DFT results

Ge1 Pd1 Pt3 Si3 (Pm, monoclinic) | DFT-r2SCAN | lattice parameter along the a axis: 5.650 Å | b: 3.599 Å | cell length c: 6.044 Å | density: 11.46 g/cm^3 | mean NN distance: 2.433 Å | conventional unit-cell parameter β: 90.15 °
Br4 Fe1 Mn1, ultrathin sheet, uniaxial ΔL/L0 = +4% along the in-plane direction orthogonal to a shortest lattice vector | DFT (LDA) | net spin moment: 1.50 μ_B/atom